Compound & System & Method & Remark & Energy of mixing from MoS2 and TaS2 as such sheets [meV/atom] \\
\hline
TaMoS4 & sheet & revPBE & doubtful: it includes the strain energy of another functional's geometry & 12.39 \\